Simulation summary

HSE06 on r2SCAN geometries (VASP) gives Ti on Si's site at the triple Shockley stacking fault (5,3) on (0001) in SiC (space group P63mc) (4H polytype, Zhdanov numbers counted towards the Si face, charge 0, relative to its cubic site in the bulk) (remark: not checked against measurements) a relative energy of the site in a cubic-stacked layer 0.9 Å from the fault centre towards the anion-terminated face of 0.078 eV, a site energy at 1.6 Å from the fault center toward the cation face (hexagonal stacking) of 0.087 eV and a segregation energy in a cubic-stacked layer 4.1 Å from the fault centre towards the cation face of 0.008 eV.